DFT results

1. HfSnS2Se2 (space group Cm): rVV10 minimum optical phonon frequency ω$_{min}$ at the Γ point (imaginary modes negative) 30.26 1/cm
2. NaCl-type BeS: r2SCAN calculated energy band gap 1.33 eV [measured: BeS (F-43m): band gap 5.5 eV]
3. cubic Rh$_{3}$MgB (space group Pm$\bar{3}$m, No. 221): LDA heat of formation -0.37 eV atom⁻¹
4. orthorhombic Bi$_{2}$CsF$_{7}$ (space group Cmmm, No. 65): HSE06+BSE binding energy of the lowest Q = 0 exciton 1.002 eV, energy of the lowest optically active exciton 3.899 eV, refractive index at λ = 589 nm from the Bethe–Salpeter equation 1.897
5. CsPbBiI6 (space group P312): HISS calculated energy band gap 3.57 eV
6. cubic GaAu$_{2}$Zr (space group Fm$\bar{3}$m, No. 225): MS-PBEl average volume per atom 18.0 A^3/atom
7. monoclinic PbS (space group P2$_{1}$/m, No. 11), at 1.5 GPa: PBEsol (remark: doubtful) static dielectric constant κ 34.0 [measured: PbS (rock salt, Fm-3m) at ambient pressure: static permittivity 170 (low-frequency)]
8. orthorhombic ZnBeSeTe (space group Pmm2, No. 25), [001] axis strained uniaxially by +0.5%: r2SCAN E(ε) − E(0) 0.108 meV atom⁻¹, σ (uniaxial, tension positive) 0.332 GPa
9. tetragonal ZnKAs (space group P4/nmm, No. 129): r2SCAN calculated lowest direct bandgap 0.375 eV
10. tetragonal PdPtNb$_{2}$ (space group P4/mmm, No. 123): HSE06 minimum optical phonon frequency ω$_{min}$ at the Γ point (imaginary modes negative) 101.1 1/cm
11. triclinic WScMg$_{2}$S$_{3}$O$_{3}$ (space group P1, No. 1): WC average volume per atom 15.7 A^3/atom
12. orthorhombic Co$_{2}$WTa$_{3}$ (space group Fmm2, No. 42), -0.75% equibiaxial strain in (001): r2SCAN average volume per atom 14.8 A^3/atom
13. SnSi5 (space group P3m1): HSE06 average volume per atom 22.2 A^3/atom
14. hexagonal AuV$_{4}$SiC$_{2}$ (space group P$\bar{6}$m2, No. 187): PET-MAD-S 1.6 (machine-learned potential) (remark: without LO-TO splitting) highest optical phonon frequency at Γ 681 1/cm
15. hexagonal Pd$_{2}$Si$_{3}$ (space group P6$_{3}$/mmc, No. 194), [0001] axis strained uniaxially by +2.4%: r2SCAN+rVV10 average volume per atom 15.8 A^3/atom
16. tetragonal Al$_{4}$NPAs$_{2}$ (space group P$\bar{4}$m2, No. 115): r2SCAN average volume per atom 18.4 A^3/atom
17. monoclinic Pt$_{2}$SnHfSe$_{8}$ (space group P2/m, No. 10), [100] axis strained uniaxially by +1.2%: HSE06+D3(BJ) calculated energy band gap 0.43 eV
18. trigonal Zn$_{5}$CdS$_{4}$Se$_{2}$ (space group P3m1, No. 156): r2SCAN average volume per atom 21.5 A^3/atom
19. Ti3Ir2Ga3 (space group P-62m): PBEsol C$_{33}$ 287.7 GPa, C$_{44}$ 96.42 GPa, Voigt-Reuss-Hill Poisson ratio ν$_{VRH}$ 0.296, polycrystalline longitudinal sound velocity 5.192 km/s, transverse sound velocity v$_{t}$ of the polycrystalline aggregate 2.793 km/s, Debye characteristic temperature from elastic data 372.6 K
20. LaAg2InO4 (space group P-3m1): HSE06 heat of formation -1.57 eV atom⁻¹
21. trigonal SnAg$_{2}$F$_{6}$ (space group P$\bar{3}$1m, No. 162), at the lattice parameters of Na$_{2}$SnF$_{6}$: SG4 (remark: doubtful) static dielectric constant κ 7.5
22. monoclinic Mg$_{3}$BeTe$_{4}$ (space group Cm, No. 8): r2SCAN average volume per atom 30.8 A^3/atom
23. cubic Ga$_{4}$N$_{3}$P (space group P$\bar{4}$3m, No. 215): r2SCAN average volume per atom 13.4 A^3/atom
24. monoclinic CdIrSr$_{2}$ (space group Cm, No. 8), +0.75% equibiaxial strain in (001): r2SCAN average volume per atom 36.1 A^3/atom